DFT results

With DFT (LDA), we obtain for K2AgSb (Cmcm) (-2.25% strain along [100], no Poisson relaxation) an energy relative to the unstrained structure of 2.367 meV per atom and a uniaxial stress σ (positive in tension) of -1.083 GPa. With hybrid DFT (HSE06), we obtain for Hf2GeTiO8 (Cmm2) (on the lattice of Hf2ZrTiO8) a calculated E_gap of 3.6 eV. With DFT (PBEsol), we obtain for Fe4Al3Si (P4/mmm) a total magnetic moment per atom of 0.2 μ_B/atom. With MACE-MPA-0 (machine-learned potential), we obtain for YCuC2 (Amm2) a bulk modulus K of 136 GPa.